S8TaW3 in Pmm2 by GFN1-xTB (tight binding) -> density of states N(E) averaged over approximately E_F ± 0.4 eV 0.288 states/eV per atom
CaCo2O6Sn in R32, at 3 GPa by DFT-LDA (remark: doubtful: the gap is so narrow that the bands may be crossed or inverted) -> calculated band gap 0.05 eV
Ge4MnSe2Te3 in I4mm, under uniaxial strain of +2% in the [001] direction by GGA-PBE -> average Poisson strain -0.158 %
ordered In0.5Ga0.5S in R3m by PET-MAD-S 1.6+D3(BJ) (machine-learned potential) -> elastic stiffness c44 11.32 GPa
ordered Zr0.5Hf0.5Se2 in P-4m2 by PW91 (remark: doubtful: it includes the strain energy of another functional's geometry) -> formation energy from the elements -1.07 eV/atom
Ge11Si3 in Cm by r²SCAN -> conduction-band effective mass 0.16 m_0
Al7CoCu4Ir4 in Cmm2 by DFT-LDA -> cell parameter a 5.037 Å, cell parameter along the b axis 7.924 Å, unit cell dimension c 10.31 Å, ρ_calc 10.26 g cm⁻³, ⟨d_NN⟩ 2.512 Å, shortest Al–X distance (X in the first shell) 2.502 Å
CoFe2Pt2 in I4mm by DFT-LDA -> density of states N(E) averaged over approximately E_F ± 0.2 eV 0.963 states/eV per atom, near-E_F spin polarization -9.79 %, maximum spin magnetic moment on a single atom 2.607 μ_B
CdHg2SeTe2 in Imm2 by Stillinger-Weber (force field) (remark: without LO-TO splitting) -> highest Γ-point phonon frequency 228 cm-1
BiGaGe2Te5 in P3m1 by DFT-LDA -> atomic volume 27.5 Å³ per atom
zinc-blende GaSb in F-43m, +1.6% biaxial strain in the (110) plane by MACE-MPA-0+D3(BJ) (machine-learned potential) -> E_strained − E_unstrained 4.837 meV per atom, mean in-plane stress (negative in compression) 1.662 GPa
GaLi3 in Fm-3m by PET-OMat-S (machine-learned potential) -> G_H 15.33 GPa, aggregate Young's modulus Y (VRH) 38.57 GPa, elastic stiffness c11 35.15 GPa, elastic stiffness c12 22.25 GPa, elastic stiffness c44 27.01 GPa, Voigt-Reuss-Hill Poisson ratio ν_VRH 0.258
AsB8N6P in Pmm2, at 3 GPa by PBE+D3(BJ) -> maximum first-shell bond length around nitrogen 1.595 Å, volume change -7.148 %
TiWAl2Co2 in Pm by WC -> density of states N(E) averaged over approximately E_F ± 0.4 eV 1.065 states/eV per atom
Ge7Pb in P3m1, at 4 GPa by GGA-PBEsol -> cell parameter a 4.014 Å, unit cell dimension c 13.41 Å, ρ_calc 6.353 g cm⁻³, ⟨d_NN⟩ 2.447 Å, shortest Pb–X distance (X in the first shell) 2.599 Å, maximum first-shell bond length around lead 2.653 Å
ordered CoGe0.5Si0.5 in P2_1/c by GGA-PBE -> average distance from the Co site to its first coordination shell 2.463 Å